{"compound": "trigonal WVSSe₃", "space_group": "P3m1", "method": "PBE+D3(BJ)", "volume [Å³ per atom]": 19}
{"compound": "Hg2Zn2S3Se", "space_group": "P3m1", "system": "+1.2% biaxial strain in the (11-20) plane", "method": "DFT-LDA", "volume [Å³ per atom]": 23}